crystal	case	method	remark	result
the reaction AlH(CH3)2* → Al(CH3)2* + H* on Al-terminated Al3Ti(110)	-	rev-vdW-DF2	-	Al-H distance in the transition state (breaking bond) 2.33 Å; magnitude of the transition state's imaginary frequency (rigid slab) 275 cm-1; net Bader charge on the adsorbate in the transition state -0.84 e; zero-point correction to the forward barrier -0.08 eV
the reaction AlH3I* → AlH2I* + H* on Al/Sc-terminated Al3Sc(111)	-	rev-vdW-DF2	the saddle has no imaginary mode on a rigid slab	Al-H distance in the transition state (breaking bond) 2.23 Å; net Bader charge on the adsorbate in the transition state -1.98 e; zero-point correction to the forward barrier -0.01 eV
reaction AlH2(dmap)* → AlH(dmap)* + H* on Al-terminated θ-CuAl2(001)	dmap: 1-dimethylamino-2-propoxide	rev-vdW-DF2	-	Al-H distance in the transition state (breaking bond) 3.40 Å; magnitude of the transition state's imaginary frequency (rigid slab) 414 cm-1; net Bader charge on the adsorbate in the transition state -1.01 e; zero-point correction to the forward barrier -0.08 eV
surface decomposition of AlH2(CH3O)* to AlH(CH3O)* + H* on the Al termination of Al3Ta(110)	-	rev-vdW-DF2	-	Al-H distance in the transition state (breaking bond) 2.62 Å; magnitude of the transition state's imaginary frequency (rigid slab) 387 cm-1; net Bader charge on the adsorbate in the transition state -0.99 e; zero-point correction to the forward barrier -0.06 eV
reaction AlH(N(CH3)3)* → Al(N(CH3)3)* + H* on Al-terminated γ-TiAl(110)	-	rev-vdW-DF2	-	Al-H distance in the transition state (breaking bond) 2.02 Å; magnitude of the transition state's imaginary frequency (rigid slab) 405 cm-1; net Bader charge on the adsorbate in the transition state -0.81 e; zero-point correction to the forward barrier -0.07 eV
AlH2(N(CH3)2)(a) → AlH(N(CH3)2)(a) + H(a) on IrAl (110) with Al/Ir termination	-	rev-vdW-DF2	-	Al-H distance in the transition state (breaking bond) 2.79 Å; magnitude of the transition state's imaginary frequency (rigid slab) 414 cm-1; net Bader charge on the adsorbate in the transition state 0.94 e; zero-point correction to the forward barrier -0.06 eV